Computed values

With ωB97M-V//ωB97X-D3(BJ), we obtain for the gas-phase dissociative ionization e⁻ + YCl2 → YCl⁺ + Cl + 2 e⁻ (remark: not checked against measurements) a thermochemical reaction threshold ΔE(0 K) of 11.46 eV.